Simulation summary

Compound, Space group, Functional, Remark, Result
TlBi₃O₄Cl₂, Amm2, r2SCAN+rVV10, -, electron mass parallel to the b-axis 0.30 mₑ; electron effective mass along [100] 0.31 mₑ; electron mass parallel to the c-axis 0.66 mₑ
Ba₃Ca₄Ag₄, Immm, DFT-r2SCAN, -, λ_dip (reflectance) 430 nm; reflectance at the dip 39 %
Co₄Ni₃Pd, C2/m, DFT-r2SCAN, "metallic, and in good metals electrons carry most of the heat", bulk/shear modulus ratio 2.72; vl 5.74 km/s; transverse wave speed cT 2.85 km/s; mean sound velocity vm 3.20 km/s; T_Debye 424 K; minimum phonon thermal conductivity 1.3 W/mK
ZrAgAu, Imm2, DFT-r2SCAN, -, 4d orbital population per Zr atom (occupied states) 3.2; occupied Zr 4d band centre relative to EF -2.48 eV; 4d orbital population per Ag atom (occupied states) 9.7; occupied Ag 4d band centre relative to EF -5.55 eV; 5d orbital population per Au atom (occupied states) 9.6; occupied Au 5d band centre relative to EF -5.28 eV